Compound & Symmetry & Functional & Result \\
\hline
CrMn2Co & P4/mmm & r²SCAN & average QTAIM atomic volume of Cr 12.6 Å^3; average QTAIM atomic volume of Mn 12.2 Å^3; average QTAIM atomic volume of Co 13.3 Å^3 \\
Ba$_4$SbI$_3$ & P2/c, #13 & r²SCAN+rVV10 & average QTAIM atomic volume of Ba 31.5 Å^3; average QTAIM atomic volume of Sb 58.3 Å^3; average QTAIM atomic volume of I 52.5 Å^3 \\
K2UTaO6 & Fm-3m & r²SCAN+U & average QTAIM atomic volume of K 17.0 Å^3; average QTAIM atomic volume of U 15.2 Å^3; average QTAIM atomic volume of Ta 9.0 Å^3; average QTAIM atomic volume of O 14.2 Å^3 \\
SnSc$_2$MgO$_6$ & R3, #146 & r²SCAN & average QTAIM atomic volume of Mg 4.8 Å^3; average QTAIM atomic volume of Sc 8.5 Å^3; average QTAIM atomic volume of Sn 10.1 Å^3; average QTAIM atomic volume of O 13.8 Å^3 \\
Al$_5$WTi$_6$ & Cmmm, #65 & r²SCAN & average QTAIM atomic volume of Ti 12.3 Å^3; average QTAIM atomic volume of W 26.3 Å^3; average QTAIM atomic volume of Al 18.5 Å^3 \\
Mn$_3$YGe$_2$ & C2/m, #12 & r²SCAN & average QTAIM atomic volume of Y 16.1 Å^3; average QTAIM atomic volume of Mn 14.0 Å^3; average QTAIM atomic volume of Ge 23.3 Å^3 \\
CoTiLiSi & F-43m, #216 & r²SCAN & average QTAIM atomic volume of Li 2.7 Å^3; average QTAIM atomic volume of Ti 10.2 Å^3; average QTAIM atomic volume of Co 15.6 Å^3; average QTAIM atomic volume of Si 17.8 Å^3 \\
Bi$_2$Sr$_3$O & Cmcm, #63 & r²SCAN+rVV10 & average QTAIM atomic volume of Sr 20.7 Å^3; average QTAIM atomic volume of Bi 51.2 Å^3; average QTAIM atomic volume of O 18.9 Å^3 \\
Sn$_2$Ni$_9$Zr & P4/mmm, #123 & r²SCAN & average QTAIM atomic volume of Zr 11.9 Å^3; average QTAIM atomic volume of Ni 12.2 Å^3; average QTAIM atomic volume of Sn 14.8 Å^3 \\
TaTi & P2$_1$/m, #11 & r²SCAN & average QTAIM atomic volume of Ti 13.6 Å^3; average QTAIM atomic volume of Ta 21.6 Å^3 \\
Zn$_3$TeSe$_2$ & Cc, #9 & r²SCAN+rVV10 & average QTAIM atomic volume of Zn 15.3 Å^3; average QTAIM atomic volume of Te 37.7 Å^3; average QTAIM atomic volume of Se 30.9 Å^3 \\
Mn$_2$BaGe$_2$ & I4/mmm, #139 & r²SCAN & average QTAIM atomic volume of Ba 25.5 Å^3; average QTAIM atomic volume of Mn 15.8 Å^3; average QTAIM atomic volume of Ge 26.3 Å^3 \\
UMnTlS$_3$ & Cmcm, #63 & r²SCAN & average QTAIM atomic volume of Tl 31.2 Å^3; average QTAIM atomic volume of Mn 12.9 Å^3; average QTAIM atomic volume of U 20.6 Å^3; average QTAIM atomic volume of S 29.5 Å^3 \\
Pa$_2$GdO$_6$ & Immm, #71 & r²SCAN & average QTAIM atomic volume of Gd 13.8 Å^3; average QTAIM atomic volume of Pa 15.6 Å^3; average QTAIM atomic volume of O 12.5 Å^3 \\
Zn$_3$Co$_4$ & I4/mmm, #139 & r²SCAN & average QTAIM atomic volume of Co 11.4 Å^3; average QTAIM atomic volume of Zn 12.5 Å^3 \\
GaCu$_2$HoSr$_2$O$_7$ & Ima2, #46 & r²SCAN+U & average QTAIM atomic volume of Sr 16.3 Å^3; average QTAIM atomic volume of Ho 12.4 Å^3; average QTAIM atomic volume of Cu 9.6 Å^3; average QTAIM atomic volume of Ga 9.6 Å^3; average QTAIM atomic volume of O 13.4 Å^3 \\
Fe$_3$Ta$_4$ & P6/mmm, #191 & r²SCAN & average QTAIM atomic volume of Ta 16.0 Å^3; average QTAIM atomic volume of Fe 13.6 Å^3 \\
Pt$_4$Pd$_2$Mg$_2$P & I4/mmm, #139 & r²SCAN & average QTAIM atomic volume of Mg 5.9 Å^3; average QTAIM atomic volume of Pd 18.4 Å^3; average QTAIM atomic volume of Pt 21.7 Å^3; average QTAIM atomic volume of P 9.4 Å^3 \\
LaMg7Zn5 & Imm2 & r²SCAN & average QTAIM atomic volume of La 26.9 Å^3; average QTAIM atomic volume of Mg 9.0 Å^3; average QTAIM atomic volume of Zn 30.9 Å^3 \\
Ir$_2$Sc$_2$O$_7$ & Fd-3m, #227 & r²SCAN & average QTAIM atomic volume of Sc 8.7 Å^3; average QTAIM atomic volume of Ir 12.4 Å^3; average QTAIM atomic volume of O 11.1 Å^3 \\
Sn$_3$Rh$_9$Y$_3$Si$_2$ & P-62m, #189 & r²SCAN & average QTAIM atomic volume of Y 14.0 Å^3; average QTAIM atomic volume of Rh 19.1 Å^3; average QTAIM atomic volume of Sn 17.2 Å^3; average QTAIM atomic volume of Si 11.0 Å^3 \\
Hf5Mn4Zn & P4/mmm & r²SCAN & average QTAIM atomic volume of Hf 15.8 Å^3; average QTAIM atomic volume of Mn 18.3 Å^3; average QTAIM atomic volume of Zn 18.9 Å^3 \\
Li4GaOsO6 & C2 & r²SCAN & average QTAIM atomic volume of Li 2.9 Å^3; average QTAIM atomic volume of Ga 6.9 Å^3; average QTAIM atomic volume of Os 10.6 Å^3; average QTAIM atomic volume of O 13.0 Å^3 \\
C$_{16}$H$_{12}$Br$_2$N$_4$Zn & P-1, #2 & r²SCAN+rVV10 & average QTAIM atomic volume of Zn 12.3 Å^3; average QTAIM atomic volume of C 10.0 Å^3; average QTAIM atomic volume of N 14.6 Å^3; average QTAIM atomic volume of H 6.5 Å^3; average QTAIM atomic volume of Br 42.0 Å^3 \\
Mn$_3$NaRb$_2$F$_{12}$ & P-1, #2 & r²SCAN+U & average QTAIM atomic volume of Rb 27.0 Å^3; average QTAIM atomic volume of Na 8.1 Å^3; average QTAIM atomic volume of Mn 7.6 Å^3; average QTAIM atomic volume of F 15.1 Å^3 \\
V$_3$Sn$_2$Cr$_3$Li$_4$O$_{16}$ & P1, #1 & r²SCAN+U & average QTAIM atomic volume of Li 2.9 Å^3; average QTAIM atomic volume of Cr 7.7 Å^3; average QTAIM atomic volume of Sn 10.2 Å^3; average QTAIM atomic volume of V 7.2 Å^3; average QTAIM atomic volume of O 13.1 Å^3 \\
Al$_2$FeTi$_6$ & P-62m, #189 & r²SCAN & average QTAIM atomic volume of Ti 13.0 Å^3; average QTAIM atomic volume of Fe 20.8 Å^3; average QTAIM atomic volume of Al 23.2 Å^3 \\
Rh$_2$Mg$_3$ & I4/mmm, #139 & r²SCAN & average QTAIM atomic volume of Mg 6.0 Å^3; average QTAIM atomic volume of Rh 30.8 Å^3 \\
MnMgP$_2$O$_7$ & P2$_1$/c, #14 & r²SCAN+U & average QTAIM atomic volume of Mg 5.1 Å^3; average QTAIM atomic volume of Mn 10.4 Å^3; average QTAIM atomic volume of P 2.7 Å^3; average QTAIM atomic volume of O 14.9 Å^3 \\
Sr$_3$AsN & C2/m, #12 & r²SCAN+rVV10 & average QTAIM atomic volume of Sr 20.8 Å^3; average QTAIM atomic volume of As 50.5 Å^3; average QTAIM atomic volume of N 17.9 Å^3 \\
C$_{14}$H$_{12}$N$_2$O$_4$ & P-1, #2 & r²SCAN+rVV10 & average QTAIM atomic volume of C 8.8 Å^3; average QTAIM atomic volume of H 5.5 Å^3; average QTAIM atomic volume of O 16.9 Å^3; average QTAIM atomic volume of N 15.1 Å^3 \\
Pb$_2$BaAs$_2$ & R-3m, #166 & r²SCAN+rVV10 & average QTAIM atomic volume of Ba 27.8 Å^3; average QTAIM atomic volume of Pb 31.4 Å^3; average QTAIM atomic volume of As 33.9 Å^3 \\